| crystal | symmetry | case | theory | result |
|---|---|---|---|---|
| NbP | P-6m2, No. 187 | - | DFT (PBEsol) | density of states N(E) averaged over approximately EF ± 0.2 eV 0.287 states/eV per atom; Fermi-surface average of vF 3.061 10⁵ m/s |
| Si5C | I-4m2 | - | DFT (r2SCAN) | density of states N(E) averaged over approximately EF ± 0.2 eV 0.033 states/eV per atom |
| AgInCuSn | Pmn21 | +3.6% shear strain between [100] and [010] | WC | density of states N(E) averaged over approximately EF ± 0.2 eV 0.361 states/eV per atom |
| Co4Pd3Ni | Amm2, No. 38 | - | WC | density of states N(E) averaged over approximately EF ± 0.2 eV 1.014 states/eV per atom; electron spin polarization in an energy window around EF -71.96 %; largest atomic spin magnetic moment 1.824 μ_B |